Simulation summary

HLE17 gives Pb$_{2}$CaTe$_{3}$ (No. 71) a mean electron mass of 0.20 electron masses. r²SCAN gives VTlK$_{2}$Se$_{4}$ (No. 121) a lowest optical phonon at the zone centre (negative if imaginary) of 41.93 cm⁻¹, a mean electronic relative permittivity of 5.776 and a long-wavelength refractive index (mean over directions) of 2.403. GGA-PBEsol gives PMCA SnZnCu$_{2}$S$_{4}$ ((001) biaxial strain, ε = -1.2%) a density of states within about 0.2 eV of the Fermi level of 0.068 states/eV per atom, an energy relative to the unstrained cell of 1.546 meV/atom and a mean in-plane stress, positive in tension of -1.083 GPa. TM gives Hg$_{2}$OTe (No. 122) a volume of 24.8 Å³ per atom. GGA-PBEsol gives K$_{2}$CsBr$_{3}$ (No. 71) a transverse speed of sound in a polycrystal of 1.468 km/s and an elastic Debye temperature of 143.5 K. r²SCAN predicts that Cu$_{2}$Pd$_{3}$Ge (No. 65) (-1% uniaxial deformation along [010]) has a density of states within about 0.2 eV of the Fermi level of 0.252 states/eV per atom, an energy relative to the unstrained cell of 0.456 meV/atom and a uniaxial stress, positive in tension of -1.102 GPa. HSE predicts that InRh$_{2}$Ti (No. 225) has a lowest optical phonon at the zone centre (negative if imaginary) of 145.3 cm⁻¹. PBEsol0 gives B$_{2}$Ga$_{2}$Al$_{3}$P$_{7}$ (No. 160) (cell parameters taken from B$_{2}$Ga$_{2}$Al$_{3}$As$_{7}$) a calculated band gap of 2.20 eV. r²SCAN predicts that Ru$_{3}$Ti$_{2}$P$_{2}$ (No. 160) has a lowest optical phonon at the zone centre (negative if imaginary) of 145.9 cm⁻¹. HSE predicts that AlGa$_{2}$P$_{2}$As (No. 164) (at p = 4.5 GPa) has a lowest optical phonon at the zone centre (negative if imaginary) of 83.50 cm⁻¹. HSEsol+SOC predicts that W (No. 223) (-0.5% uniaxial deformation along [110]) has a density of states within about 0.2 eV of the Fermi level of 0.261 states/eV per atom, an energy relative to the unstrained cell of 0.443 meV/atom and a uniaxial stress, positive in tension of -1.812 GPa. r²SCAN predicts that MgTa3B8 (P6/mmm) has a volume of 9.2 Å³ per atom.